Simulation summary

Task: estimate the PET-MAD-S 1.6 (machine-learned potential) result for LaAlS3 (R-3c) (uniaxially strained by +1.5% along [1-100]).
Answer: energy relative to the unstrained cell 0.940 meV/atom and uniaxial stress, positive in tension 1.643 GPa

Task: estimate the CHGNet 0.3.0 (machine-learned potential) result for alpha-silver gallium oxide (uniaxially strained by +1.6% along [0001]).
Answer: energy relative to the unstrained cell 2.514 meV/atom and uniaxial stress, positive in tension 4.161 GPa

Q: What does PET-OMat-S (machine-learned potential) give for ThFe2Si2 (I4/mmm) (uniaxially strained by -2.4% along [100])?
A: The energy relative to the unstrained cell is 5.756 meV/atom and the uniaxial stress, positive in tension is -4.818 GPa.

Q: What does PET-OMAD-S (machine-learned potential) give for BaTl2Se2O8 (R-3m) (shear strain of +1.8% between the [0001] and [11-20] directions)?
A: The energy relative to the unstrained cell is 0.223 meV/atom and the shear stress is 0.230 GPa.

Task: estimate the PET-OMat-S (machine-learned potential) result for PdIn (Pm-3m) (ε_biax = +1.2% in the (110) plane).
Answer: energy relative to the unstrained cell 2.333 meV/atom and mean in-plane stress, positive in tension 1.676 GPa

Task: estimate the SevenNet-0 (machine-learned potential) result for InCuFe2S4 (I-42m) (ε_biax = +0.75% in the (001) plane).
Answer: energy relative to the unstrained cell 0.388 meV/atom and mean in-plane stress, positive in tension 0.398 GPa

Q: What does PET-OMAD-S (machine-learned potential) give for LaLiCdAs2 (P3m1) (+1.5% equibiaxial strain in (0001), other strain components zero)?
A: The energy relative to the unstrained cell is 4.161 meV/atom and the mean in-plane stress, positive in tension is 1.843 GPa.

Q: What does rigid-ion Morse (force field) give for Ge2SnSiO8 (Pmmm) (+1% uniaxial strain along [001])?
A: The energy relative to the unstrained cell is 1.412 meV/atom and the uniaxial stress, positive in tension is 4.588 GPa.